Computed values

With transition-state theory on rev-vdW-DF2//r²SCAN+rVV10, we obtain for the reaction Ru(tmm)(CO)3 → C7H5O3Ru* + H* (by C-H scission; Ru(tmm)(CO)3 = tricarbonyl(trimethylenemethane)ruthenium) at a full inhibitor layer of imidazole (bound by imidazole → C3H3N2* + ½ H2; 4.4 per nm²), less one molecule per cell, on clean (0001) surface of ruthenium (A = 1.57 nm², P = 10 Pa) (remark: not checked against measurements; the top may be a constrained point on the way into the layer; with estimated vibrations) an Arrhenius activation energy of the surface reaction starting from the adsorbed state at 250 °C of 0.61 eV, a decadic logarithm of the rate coefficient in s⁻¹ for reaction out of the adsorbed state at 250 °C of 6.6, a log10(k_−1/s⁻¹) for the reverse step at 250 °C of 5.6 and a log10 of the reactive uptake coefficient at 250 °C of -5.8.

Calculations on the reaction Mo(CO)6 → Mo(CO)5* + CO* at a full inhibitor layer of butanethiol (bound by BuSH → C4H9S* + ½ H2; 5.6 per nm²), less one molecule per cell, on pristine (100) surface of TiN (A = 1.78 nm², P = 10 Pa) with transition-state theory on optB88-vdW//r²SCAN+rVV10 (remark: not checked against measurements; a structure isn't fully relaxed; from a constrained structure, not a true saddle; the reference layer relaxed to a lower form; with estimated vibrations) yield a decadic logarithm of the rate coefficient in s⁻¹ for reaction out of the adsorbed state at 250 °C of -15.0.

With transition-state theory on r²SCAN+rVV10, we obtain for TiI4 adsorbed on a full inhibitor layer of aniline (bound by aniline → C6H6N* + ½ H2; 5.4 per nm²) on bare Cu(111) (1.48 nm² cell, gas at 10 Pa) (remark: not checked against measurements; with estimated vibrations) a log₁₀ of the equilibrium fractional surface coverage of the undissociated molecule at 400 °C, reactions excluded of -11.0.

With rev-vdW-DF2//r²SCAN+rVV10, we obtain for the reaction MoF5* + H2 → MoHF4* + HF on amorphous WO3 with 4.1 OH per nm² (a model of tungsten's native oxide), carrying the product of MoF6 → MoF5* + F* (1.46 nm² periodic slab model) (remark: not checked against measurements; one patch of a glass that a learned potential made; the precursor's own reaction is doubtful) a reaction energy from the separated reactants to the separated products of 1.00 eV and an energy of the separated products relative to the separated reactants, with surface annealing of 0.88 eV.